DFT results

Compound	Symmetry	Method	Bader volume averaged over Pd sites [Å³]	Bader volume averaged over Sb sites [Å³]	Bader volume averaged over O sites [Å³]
PdSb$_{2}$O$_{6}$	#150	r2SCAN meta-GGA	13.3	9.3	12.0